Computed values

* hexagonal WSi2 [P6222], -0.5% uniaxial strain along [1-100]: PBEsol frequency of the lowest Γ-point optical mode (negative values denote imaginary frequencies) 155.0 cm⁻¹
* TiNb2Co [Imm2], on the lattice of TiMo2Co: r2SCAN frequency of the lowest Γ-point optical mode (negative values denote imaginary frequencies) 126.0 cm⁻¹
* ordered Mg0.75Cd0.25Ge2 [No. 166]: PBEsol frequency of the lowest Γ-point optical mode (negative values denote imaginary frequencies) 15.23 cm⁻¹
* Au2Cu2SnIn [I4mm]: MACE-MPA-0 (machine-learned potential) frequency of the lowest Γ-point optical mode (negative values denote imaginary frequencies) 34.24 cm⁻¹
* ordered In0.75Ga0.25Se0.5S0.5 [No. 160], +1.5% uniaxial strain along [11-20]: HSE06+D3(BJ) frequency of the lowest Γ-point optical mode (negative values denote imaginary frequencies) 22.82 cm⁻¹
* ZrSnPtS6 [P3m1]: rVV10 frequency of the lowest Γ-point optical mode (negative values denote imaginary frequencies) 25.86 cm⁻¹
* MgAgF4 [P21/c]: LDA frequency of the lowest Γ-point optical mode (negative values denote imaginary frequencies) 50.83 cm⁻¹
* RbO2Cl [Cmcm], +1% biaxial strain in the (001) plane, other dimensions held: r2SCAN+D4 frequency of the lowest Γ-point optical mode (negative values denote imaginary frequencies) 25.14 cm⁻¹, average high-frequency dielectric constant 2.451, mean long-wavelength refractive index 1.566
* HgCd2SSe2 [No. 156]: r2SCAN frequency of the lowest Γ-point optical mode (negative values denote imaginary frequencies) 23.11 cm⁻¹
* VRhZn [P4/nmm], -2% biaxial strain in the (001) plane: r2SCAN frequency of the lowest Γ-point optical mode (negative values denote imaginary frequencies) 94.58 cm⁻¹
* AgCdGaSe3 [Cm], on the lattice of AgCdInSe3: r2SCAN frequency of the lowest Γ-point optical mode (negative values denote imaginary frequencies) 36.25 cm⁻¹
* GaYTe3 [No. 36]: r2SCAN+D3(BJ) frequency of the lowest Γ-point optical mode (negative values denote imaginary frequencies) 25.34 cm⁻¹
* Cd4BeTe5 [R3m], +2% uniaxial strain along [0001], other dimensions held: PBEsol frequency of the lowest Γ-point optical mode (negative values denote imaginary frequencies) 22.72 cm⁻¹
* Si5C [P3m1]: r2SCAN frequency of the lowest Γ-point optical mode (negative values denote imaginary frequencies) 109.3 cm⁻¹
* RuIn2 [Fddd], at 3 GPa: HSE06 frequency of the lowest Γ-point optical mode (negative values denote imaginary frequencies) 45.51 cm⁻¹
* Ga2CuAsS2 [No. 119], +2% uniaxial strain along [100], other dimensions held: PET-MAD-S 1.6+D3(BJ) (machine-learned potential) frequency of the lowest Γ-point optical mode (negative values denote imaginary frequencies) 71.81 cm⁻¹
* GaV2C [No. 194], +1.2% uniaxial strain along [11-20]: PBEsol frequency of the lowest Γ-point optical mode (negative values denote imaginary frequencies) 99.30 cm⁻¹
* Pt2Zr4CN [No. 164]: PBEsol frequency of the lowest Γ-point optical mode (negative values denote imaginary frequencies) 64.17 cm⁻¹
* CuAuBa2P2 [No. 187]: HSE06 frequency of the lowest Γ-point optical mode (negative values denote imaginary frequencies) 67.37 cm⁻¹
* CSi3 [No. 187], +0.75% biaxial strain in the (0001) plane: GFN1-xTB (tight binding) frequency of the lowest Γ-point optical mode (negative values denote imaginary frequencies) 86.44 cm⁻¹
* ordered Co2Ge0.5Si0.5 [No. 123]: HSE06 (remark: doubtful) frequency of the lowest Γ-point optical mode (negative values denote imaginary frequencies) -843.8 cm⁻¹
* black P [Cmce], -2.25% uniaxial strain along [100], other dimensions held: HSE06+D3(BJ) frequency of the lowest Γ-point optical mode (negative values denote imaginary frequencies) 72.75 cm⁻¹
* NiHf6Sb2 [No. 189], on the lattice of Hf6NiGa2: r2SCAN frequency of the lowest Γ-point optical mode (negative values denote imaginary frequencies) 92.06 cm⁻¹
* Bi2O2S [P-3m1]: AM05 frequency of the lowest Γ-point optical mode (negative values denote imaginary frequencies) 70.49 cm⁻¹